Simulation summary

| crystal | space group | theory | heat of formation [eV per atom] |
|---|---|---|---|
| LaMn2GeSi | No. 107 | r²SCAN | -0.6 |
| YTiRuSi2 | No. 119 | r²SCAN | -0.9 |
| Ca2Al3Si4 | Cmc21 | r²SCAN | -0.2 |
| K3Ce3TiSe8 | No. 166 | r2SCAN+rVV10 | -1.8 |
| LaNiP | No. 194 | r²SCAN | -1.3 |
| SrNi2Zn | No. 160 | r²SCAN | -0.1 |
| RbCaSnCl5 | No. 15 | r2SCAN+rVV10 | -2.0 |
| Cs3P6N11 | P4132 | r²SCAN | -0.8 |
| BaLaAl2Ge | Cmcm | r²SCAN | -0.6 |
| RhPtZn4Si2 | P-6m2 | r²SCAN | -0.4 |
| Ca2AuAl | Amm2 | r²SCAN | -0.5 |
| LaY | R3m | r²SCAN | 0.0 |
| CrNi6Rh | No. 187 | r²SCAN | 0.0 |
| Na3TbY2Te6 | No. 12 | r2SCAN+rVV10 | -1.6 |
| RbYGeSe3 | P21/m | r2SCAN+rVV10 | -1.4 |
| BaHfP2 | No. 166 | r²SCAN | -1.3 |